Formula, Symmetry, Case, Method, Remark, net spin within the atom's Voronoi cell [electrons], Atomic p spin population ρp (PAW sphere) [electrons], Nd↑ − Nd↓ in the atom's PAW sphere [electrons]
monoclinic HfO2, P21/c, "Sc on Hf's site next to Sc on Hf's site, charge -1, spin 1/2, about C1 symmetry, nucleus: Hf with 7 O at 2.04 to 2.23 Å, 2.21 Å from the atom with the most spin", HSE06, this charge is never the stable one, -0.012, -0.001, -0.012